Calculated properties

Q: What does rev-vdW-DF2//r²SCAN+rVV10 give for the reaction 1/2 S2(g) → S(surface) on initially clean ZrN(100) after adsorption of 4.8 S atoms per nm² (simulation cell with a 0.84 nm² cross-section parallel to the surface) (remark: not checked against measurements; a rebuilt layer, which a real surface needn't reach)?
A: The average reaction energy from zero to this coverage is -2.10 eV and the average reaction energy from 2.4 per nm² to this coverage is -2.03 eV.

Q: What does r2SCAN meta-GGA give for an O atom (bonded to 2 In and 1 Ga; 2.77 Å from the defect) at an O vacancy holding one H (charge +1; as H on metal; the missing O was bonded to 3 In and 1 Zn; nearest metals In at 2.1 Å, In at 2.2 Å, Zn at 2.2 Å, In at 2.4 Å and Ga at 2.9 Å) in amorphous In-Ga-Zn oxide (In:Ga:Zn = 3:1:1) (remark: not checked against measurements; a learned potential made the glass; without the cell's charged background, about 0.2 eV higher per unit of positive charge; with the core hole its sign may differ)?
A: The initial-state O 1s binding energy relative to the average for oxygen in the defect-free film is 0.32 eV and the defect-induced initial-state shift in the O 1s binding energy of the same atom is 0.35 eV.

Q: What does HSE06 hybrid DFT give for Ga vacancy near the pseudomorphic In0.5Ga0.5As/InP(001) interface (8.1 Å deep in In0.5Ga0.5As, measured from interface 1, 4-fold coordinated by As) (remark: one site in one model; one charge is only metastable; the defect moves or rebonds away from this site; not converged with the cell's size; this method missed its lab check; includes rebonding)?
A: The defect transition level above the valence band of In0.5Ga0.5As for charge +2 → +1, without lattice relaxation after the transition is 0.08 eV, the structural relaxation energy after vertical charging, q = +2 to q = +1 is 0.63 eV and the mass-weighted displacement ΔQ between charge states +2 and +1 is 34.8 amu^½ Å.

Q: What does rev-vdW-DF2 with HSE06 band edges give for gallium incorporated on the aluminum sublattice in Al8SbAs7 in F-43m, #216 (ordered alloy, 16e site, 3 As + 1 Sb neighbours at a mean 2.49 Å, pure elements as reservoirs) (remark: not checked against measurements)?
A: The defect formation energy at mid-gap is 0.32 eV and the equilibrium charge state for a mid-gap Fermi level is 0.00 e.

Task: estimate the r²SCAN with a full core hole result for an O atom (neighbours In at 2.13 Å (which has 5 O), In at 2.29 Å (5 O), In at 2.32 Å (6 O), In at 2.33 Å (5 O); 2.4 Å from the defect) at an O vacancy (charge 0; the missing O was bonded to 3 In; nearest metals In at 1.9 Å, In at 1.9 Å, In at 2.5 Å, In at 3.0 Å and Ga at 3.4 Å) in amorphous In-Ga-Zn oxide (In:Ga:Zn = 3:2:1) (1 eV broadening, energy scale calibrated to ZnO's measured peak) (remark: such values missed their lab check; a learned potential made the glass).
Answer: E_peak (O K-edge XAS, peak 5 of 5) 544.5 eV

Task: estimate the r2SCAN meta-GGA result for a Ga atom (bonded to 4 O at 1.79 to 1.87 Å) (the higher in coupling of 2 such) in amorphous Ga-Zn mixed oxide with a molar Ga-to-Zn ratio of 2:1 (sample 4, generated by quenching, no defect introduced) (remark: such values missed their lab check; a learned potential made the glass).
Answer: gallium-71 quadrupolar coupling C_Q 21.7 MHz and η (EFG) 0.41

Q: What does r2SCAN meta-GGA give for an O atom (bonded to 1 In, 1 Ga and 2 Zn at 2.04 to 2.13 Å) in non-crystalline In–Ga–Zn oxide with [In]:[Ga]:[Zn] = 2:1:3 (sample 6, generated by quenching, no defect introduced) (remark: such values missed their lab check; a learned potential made the glass)?
A: The ¹⁷O NMR quadrupolar coupling parameter C_Q is 2.78 MHz and the η (EFG) is 0.78.

Task: estimate the r2SCAN meta-GGA result for O on N's site next to interstitial F in wurtzite GaN in P63mc (charge 0, Cs symmetry, atom: the defect's F, with 3 Ga, 1 O and 2 N as neighbours).
Answer: largest wavenumber from the one-atom partial Hessian (rest of the lattice frozen) 498 cm^-1, second-highest vibrational wavenumber from the single-atom partial Hessian (all other atoms frozen) 391 cm^-1 and lowest principal Einstein frequency of the atom with the rest of the lattice held fixed 387 cm^-1